| Formula | Symmetry | Case | Method | ΔE relative to Pm-3m [meV/atom] |
|---|---|---|---|---|
| cubic PbTiO3 | Pm-3m | started as Pmmm | r²SCAN | 0.00 |